Crystal  Symmetry  Case  Theory  Density of states within about 0.4 eV of the Fermi level [states/eV per atom]
HfZrN2  P-3m1  Bi substituting for Zr, 1 in 8  PBEsol  0.249
NbSSe  P-6m2  -  GFN1-xTB (tight binding)  1.070